Computed values

proton bound to O at the 180° domain wall on (11-20) in R3c LiNbO3, Y wall, defect charged +1, at (0.25, 0.625, 0.875) of the rhombohedral cell of the unpolarized parent, 82 Å² of wall for each defect; r²SCAN+rVV10 (remark: the defect changes its form as the wall passes); distance from H to its nearest bonded neighbor at the lowest-energy domain-wall site 0.99 Å; net atomic charge of H from Bader analysis, most stable site at the DW 0.62 e; shortest bond length of H in the energetically favored domain 0.98 Å; net Bader charge of H in the lower-energy domain 0.59 e
Hi⁺ bonded to O at the 180° domain boundary on the (010) plane in polar Pca2₁ Hf0.5Zr0.5O2, with the tetragonal pattern reversed and the polar layers in register, which is locally Pbca, cations ordered in planes that alternate along c, charge +1, defect at (0.25, 0.25, 0.25) of the non-polar parent's cell, 4-fold O site, one defect per 53 Å² of wall; r²SCAN+rVV10 (remark: the proton changes its anion as the wall passes; the defect changes its form as the wall passes); distance from H to its nearest bonded neighbor at the lowest-energy domain-wall site 1.03 Å; net atomic charge of H from Bader analysis, most stable site at the DW 0.60 e
proton forming a bond with one N atom in the 180° (10-10) domain wall of wurtzite-structured AlN, zigzag inversion domain boundary (IDB*), charge state q = +1, one defect per 93 Å² of wall; r²SCAN+rVV10; distance from H to its nearest bonded neighbor at the lowest-energy domain-wall site 1.02 Å; net atomic charge of H from Bader analysis, most stable site at the DW 0.28 e; shortest bond length of H in the energetically favored domain 1.01 Å; net Bader charge of H in the lower-energy domain 0.23 e
Hi⁺ bonded to O at the 180° domain boundary on the (010) plane in polar Pca2₁ ZrO2, q = +1, O site (CN 3), defect at frac. coords. (0.25, 0.75, 0.25) of the nonpolar parent, Pbca-type DW with tetragonal mode flipped and polar layers in register, DW area 54 Å²/defect; r²SCAN+rVV10; distance from H to its nearest bonded neighbor at the lowest-energy domain-wall site 0.97 Å; net atomic charge of H from Bader analysis, most stable site at the DW 0.57 e; shortest bond length of H in the energetically favored domain 0.97 Å; net Bader charge of H in the lower-energy domain 0.57 e